{"compound": "amorphous In-Zn oxide (In:Zn = 1:5)", "system": "O atom (neighbours In at 2.01 Å (which has 4 O), Zn at 2.01 Å (4 O), Zn at 2.12 Å (4 O), Zn at 2.27 Å (4 O); 2.29 Å from the defect) at an O vacancy (charge 0; the missing O was bonded to 1 In and 3 Zn; nearest metals Zn at 1.7 Å, Zn at 1.9 Å, Zn at 2.0 Å, In at 2.6 Å and Zn at 3.1 Å)", "method": "r2SCAN with half a core hole", "remark": "such values missed their lab check; a learned potential made the glass; it may ionize in a larger cell", "O K-edge onset energy relative to that of the same atom in the defect-free cell [eV]": -0.72, "O K-edge XAS spectral centroid relative to that of the same atom in the absence of the defect [eV]": -0.65}
{"compound": "gas-phase ion-pair formation e⁻ + Rh(CO)(PMe3) → Rh(PMe3)⁻ + CO⁺ + e⁻", "method": "CCSD(T)//ωB97X-D3(BJ)", "remark": "not checked against measurements", "0 K thermochemical limit for the reaction [eV]": 15.20}
{"compound": "reaction Ru(Me-amd)2(CO)2* → Ru(Me-amd)(CO)2* + Me-amd* on Ru(0001) precovered with 5.7 NH per nm²", "system": "1.59 nm² cell, Me-amd: N,N'-dimethylacetamidinate", "method": "RPBE//rev-vdW-DF2", "remark": "the reactant is unbound in this method, so this means little", "activation energy from the adsorbed reactant [eV]": 0.57}
{"compound": "bare amorphous Al2O3", "system": "surface O atom (bonded to 2 Al; 3.7 Å below the adsorbate-free surface's top heavy atom) beside reacted MeOH (split into CH3O (on Al) and H (on O)), coverage 0.90 per nm²", "method": "PBEsol ΔSCF on r2SCAN+rVV10 geometries", "remark": "one small patch, and a learned potential made the glass; other products may be lower", "O 1s core ionization energy (relative to the vacuum level of the surface with no adsorbate, calibrated using one experimental peak) [eV]": 535.61, "oxygen 1s core-electron binding energy shift (ΔCEBE) from the same level in the substrate [eV]": -1.28}
{"compound": "thermally activated (plasma-free) ALD of TaSi2 on TaSi2(10-12) with Si termination, half-cycles in the order Ta(CH3)3Cl2, Si3H8", "system": "doses: 10 Pa for 2 s then 100 Pa for 10 s, with 5 s purges", "method": "a mean-field microkinetic model on optB88-vdW//rev-vdW-DF2 (worse than guessing on published processes)", "remark": "this model missed its lab check; the model has no sink for the precursor's carbon, so any that stays limits growth; saturation is unsure, as dense layers rebuild the surface; no growth of TaSi2, with solid SiC favoured; that may be false, as this functional puts deposition too far uphill", "net per-cycle Si growth at 400 °C [atoms/nm²]": 0.00, "net per-cycle Ta growth at 400 °C [atoms/nm²]": 0.00}
{"compound": "non-crystalline In-Zn oxide of metal composition In:Zn = 1:1", "system": "In atom (bonded to 5 O; to 6 O without the defect; 2.60 Å from the defect) at an O vacancy (charge +2; the missing O was bonded to 4 In; nearest metals In at 2.6 Å, In at 2.7 Å, In at 2.7 Å, In at 2.8 Å and Zn at 3.4 Å)", "method": "r²SCAN", "remark": "not checked against measurements; a learned potential made the glass; includes a lasting rearrangement of the glass; without the cell's charged background, about 0.2 eV higher per unit of positive charge; with the core hole its sign may differ", "initial-state In 1s core-level binding energy shift relative to the In average in the defect-free film [eV]": 0.40, "initial-state In 1s core-level shift (CLS) from the same atom's binding energy in the pristine structure [eV]": 0.31}
{"compound": "4H-SiC(0001), with one H on each top Si atom", "system": "F atom (in HF, which has no bond to the surface; bonded to H; donating an H bond to F) of reacted F2 (split into F (on Si) and HF (with H from the slab, with no bond to the surface)), coverage 1.02 per nm²", "method": "r2SCAN ΔSCF on r2SCAN+rVV10 geometries", "remark": "not checked against measurements; other products may be lower", "F 1s binding energy minus that of F bonded to F in gaseous F2 [eV]": -5.23, "initial-state contribution to the F 1s core-level shift relative to F bonded to F in gas-phase F2 [eV]": -4.16, "final-state contribution to the F 1s core-level shift relative to F bonded to F in gas-phase F2 [eV]": -1.07}
{"compound": "P-4m2 Si3Ge doped with 1.5×10²¹ cm⁻³ Tl (12.5% of the Ge sites)", "system": "ordered alloy, periodically repeated neutral dopants, lattice constants fixed at the undoped r2SCAN values, no SOC", "method": "TASK on r2SCAN geometries", "remark": "not checked against measurements", "Fermi level position below the valence band maximum of the undoped host at the same hole concentration with a jellium background [eV]": 0.478}
{"compound": "HF2⁻ attack on a Zr(OH)F2-OZr(OH)3 cluster representing ZrO2 with Zr–O bond rupture in aqueous medium", "system": "3 additional explicit H₂O, etchant at 1 mol L⁻¹, path starting with binding of the new group at the metal center", "method": "ωB97M-V/SMD//B3LYP-D4", "remark": "this method missed its lab check; includes the metal's uptake of water; the metal may hold too few waters; forms with a further bridge, which can be much lower, were left out", "free energy of the pre-reaction complex with respect to the isolated reactants at 25 °C [kJ/mol]": -79.1, "activation free energy ΔG‡ from the isolated reactants to TS1 at 25 °C (H transfer with formation of the Zr-F bond) [kJ/mol]": -66.3, "free energy of intermediate 1 (bond not yet cleaved, new ligand other than water bound to the metal) at 25 °C with respect to the separated reactants [kJ/mol]": -142.5, "Gibbs energy of the second transition state relative to the separated reactants (Zr-F forms, Zr-O breaks and H transfer, 25 °C) [kJ/mol]": -106.6, "relative free energy of the bond-intact second intermediate bearing a new non-aqua ligand on the metal (25 °C, sum of isolated reactants set to zero) [kJ/mol]": -169.4, "Gibbs free energy of TS3 (Zr-O bond cleavage) relative to the separated reactants at 25 °C [kJ/mol]": -123.7}
{"compound": "gas-phase ligand exchange via proton transfer AlH(CH3)2 + HN(CH3)2 → Al(N(CH3)2)(CH3)2 + H2", "method": "PW6B95-D3(BJ)//ωB97X-D3(BJ)", "ΔrH(298 K) [kJ/mol]": -87.0}
{"compound": "W_2 cluster on α-cristobalite SiO2(101) (4.9 Si-H/nm²)", "system": "lowest-energy flat-lying configuration", "method": "r2SCAN+rVV10", "closest W···W contact within the cluster [angstrom]": 2.12, "closest contact with a surface H atom [angstrom]": 1.92, "cluster net charge from Bader analysis [e]": 0.22, "total Hirshfeld spin moment of the cluster [μ_B]": 0.3, "E_adh (vs. isolated cluster at its as-adsorbed geometry, positive if bound) [eV]": 0.85}
{"compound": "In vacancy with 3 added H atoms near the amorphous HfO2/amorphous In2O3 interface", "system": "3.0 Å from interface 1 on the amorphous In2O3 side", "method": "TASK", "remark": "one site in one model; shallow levels aren't counted; includes a wider rearrangement of the stack", "stable charge state q at EF = EV (amorphous In2O3) [e]": 6, "thermodynamically stable charge state for EF at the a-In2O3 CBM [e]": 0.00}